When LuN (Fm-3m) is measured, the band gap is 1.55 eV (rock-salt). rock-salt LuN was studied in HSE06@PBE (remark: doubtful: a single step from semilocal orbitals may not be sound here), where its calculated electronic band gap equals 1.0 eV.